Computed values

* (1 0 1)-oriented WCo5Al4 surface (P4/mmm), 10.9 Å film: SG4 (remark: doubtful: it includes the strain energy of another functional's geometry) surface energy 3.24 J/m²
* TaAu2Cu (P4mm): r²SCAN+SOC (remark: doubtful: it includes the strain energy of another functional's geometry) formation energy -0.02 eV per atom
* (0 1 0)-oriented CrNiP surface (Pnma), 7.0 Å film: PBEsol (remark: not the ground state) net magnetic moment 0.81 μB per atom
* Cr2ZrS4 (C2/m), (001) surface, 16.2 Å film: LDA (remark: doubtful: it includes the strain energy of another functional's geometry) surface energy 0.59 J/m²